DFT results

CaYbZnBiAs [Cmc21] by hybrid DFT (HSE06) => net magnetization 0.00 μB per atom
BaCu2O2 [I41/amd] by an independent-particle absorption spectrum (r²SCAN+rVV10, shifted to HSE06's gap) => birefringence value (Δn) at λ = 589 nm 0.050, n at 589 nm 2.39, calculated absorption onset offset E<sub>onset</sub> − E<sub>g</sub> 0.16 eV
silver aluminium telluride (AgAlTe<sub>2</sub>) [Pmc2<sub>1</sub>] by r²SCAN with spin-orbit coupling => Rashba parameter at the conduction band minimum (r2SCAN) 0.12 eV Å, fraction of the CBM spin texture along a single axis (r2SCAN) 75 %, overall single-axis fraction of the CBM spin texture (r2SCAN) 75 %, r2SCAN VBM valley splitting 0.000 meV
K3Cd2ZnSb3 [P-62m] by r²SCAN+rVV10 => ρ<sub>calc</sub> 4.37 g/cc, formation energy with respect to competing phases 31 meV atom⁻¹, cohesive energy (E<sub>coh</sub>) 2.20 eV/atom
Cs2CaH4 [I4/mmm] by r²SCAN+rVV10 => ρ<sub>calc</sub> 3.24 g/cc, formation energy with respect to competing phases -3 meV atom⁻¹, cohesive energy (E<sub>coh</sub>) 2.35 eV/atom
Sc3SnC [Pm-3m] by DFT (r2SCAN) => average interband ε<sub>2</sub> from 800 to 2500 nm 6.9, average 700–1350 nm optical absorption per particle volume for a small spherical nanoparticle in water 3.1 μm² per μm³, average 400–700 nm optical absorption per particle volume for a small spherical nanoparticle in water 11.7 μm² per μm³
Pr<sub>3</sub>Sc<sub>2</sub>Ga<sub>3</sub>O<sub>12</sub> garnet by r²SCAN, of the electrons alone, at long wavelengths => refractive index (RI) 2.000, optical birefringence 0.000
LaSn2 [Cmmm] by DFT-PBE => net magnetization 0.00 μB per atom
rhodium triphosphide (RhP<sub>3</sub>) [Im-3] by DFT-PBEsol => average linear CTE at 300 K from full quasi-harmonic PBEsol calculations 5.0 ppm/°C, degree of compensation of positive thermal expansion by NTE modes at T = 300 K, calculated with PBEsol 0.0 %
lithium tantalum sulfide (Li<sub>3</sub>TaS<sub>4</sub>) [Pmmm] by DFT-PBE => net magnetization 0.00 μB per atom
cobalt aluminum silicide (Co<sub>2</sub>AlSi<sub>3</sub>) [P-4m2] by anisotropic Eliashberg theory in PBEsol => anisotropic Eliashberg T<sub>c</sub> 3.0 K
LiAl(SO4)2 [C2/m] by DFT (r2SCAN) => optical dielectric constant 2.51, lowest zone-centre optical mode frequency 65 cm-1, highest optical phonon frequency for q → 0 including the nonanalytic term 1351 cm-1, lowest polar phonon frequency 65 cm-1
rubidium vanadium fluoride (RbVF<sub>6</sub>) [R-3] by r²SCAN+rVV10 => net magnetization 0.00 μB per atom
BaCo<sub>2</sub>Al<sub>9</sub> intermetallic [P6/mmm] by DFT (r2SCAN) => Drude plasma frequency calculated with r2SCAN 3.15 eV, r2SCAN resistivity of a square wire of width 8 nm at 300 K 25.2 μΩ·cm, r2SCAN electron-phonon resistivity at 77 K in the Ziman approximation 1.72 μΩ·cm, r2SCAN phonon-limited TCR at 300 K 0.39 % per K, electron mean free time in the Drude model at 300 K 34.0 fs, maximum-to-minimum directional resistivity ratio from the r²SCAN functional 2.36
NaGa3 [I-4m2] by DFT (r2SCAN) => average volume per atom 22.9 Å^3/atom
orthorhombic indium monosulfide by r²SCAN+rVV10 => ρ<sub>calc</sub> 5.15 g/cc, formation energy with respect to competing phases -35 meV atom⁻¹, cohesive energy (E<sub>coh</sub>) 3.57 eV/atom; vs experimental value: density 5.18 g/cm³